Calculated properties

Q: What does r2SCAN+rVV10 give for a (110)-oriented tetragonal Sr<sub>4</sub>BiAsO surface (space group I4mm) (top layer half a layer of Sr, then Sr<sub>2</sub>BiAsO, from the bulk band edges)?
A: The ionization energy is 2.47 eV.

Q: What does r2SCAN+U give for a random solid solution of BiFe<sub>x</sub>Al<sub>1−x</sub>O<sub>3</sub> (x = 0.75) (space group R3c)?
A: The volume is 12.2 Å³/atom.

Task: estimate the DD-RSH-CAM result for a silicon-for-boron substitution in rhombohedral NaBS<sub>2</sub> (space group R-3c).
Answer: transition level above valence band (+1/0) 2.55 eV, transition level below conduction band (+1/0) 2.09 eV, transition level above valence band (0/-1) 2.80 eV and transition level below conduction band (0/-1) 1.85 eV

Task: estimate the r2SCAN+rVV10 result for a (01-18)-oriented rhombohedral NbS<sub>2</sub> surface (space group R-3m) (top layer S (out of NbS<sub>2</sub>), then NbS (out of NbS<sub>2</sub>) and NbS<sub>2</sub>).
Answer: surface energy 0.41 J/m2